DFT results

- WVC2 (Pmm2): MACE-MPA-0 (machine-learned potential) formation energy -0.2 eV/atom
- TaNbC2 (R-3m): PET-MAD-S 1.6 (machine-learned potential) formation energy -0.7 eV/atom
- BiSbS3 (C2/m): TPSS (remark: doubtful: it includes the strain energy of another functional's geometry) formation energy -0.3 eV/atom
- ZrTaAlC (P3m1): PBE formation energy -0.6 eV/atom
- Ni3Pd (Pmmn): SCAN (remark: doubtful: it includes the strain energy of another functional's geometry) formation energy 0.1 eV/atom
- Ag2MnGeS4 (I-42m): PBEsol (remark: not the ground state) formation energy -0.2 eV/atom
- InAl2As2Bi (P3m1): r2SCAN formation energy -0.3 eV/atom
- LaScTa2S8 (Cm): PET-OMat-S (machine-learned potential) formation energy -1.2 eV/atom
- wurtzite SiGe: optB88-vdW formation energy 0.1 eV/atom
- In3AlP2As2 (Cm): PBEsol formation energy -0.3 eV/atom
- fluorite-type GeO2: MACE-MPA-0 (machine-learned potential) formation energy -1.2 eV/atom [observed: GeO2 (amorphous): formation enthalpy = -129.08 kcal/mol]
- PbSiN2 (P3m1): r²SCAN+rVV10 formation energy -0.3 eV/atom